compound; space group; case; theory; remark; isotropic hyperfine constant a_iso of ¹³⁹La [MHz]; axial component T of the ¹³⁹La A-tensor (A∥ = a_iso + 2T) [MHz]
hexagonal lanthanum sesquioxide; #164; complex of F substituting for O and Zr substituting for La, charge -1, spin 1/2, on the O site with 6 La at a mean 2.73 Å, about C1 symmetry, nucleus: La with 7 O at 2.31 to 2.74 Å, 3.85 Å from the atom with the most spin; PBEsol on HSE06 geometries; "the cell is far too small for this state; the isotropic part lacks core polarization"; 24.1; -0.39